When chalcopyrite CuGaSe$_{2}$ [No. 122] is calculated with DFT-r2SCAN, the formation enthalpy is -0.57 eV atom⁻¹. In experiments on it, the formation enthalpy is -316.6 kJ/mol.

When ordered AlI$_{1.5}$Br$_{1.5}$ [No. 8] is calculated with rev-vdW-DF2, the formation enthalpy is -0.85 eV atom⁻¹.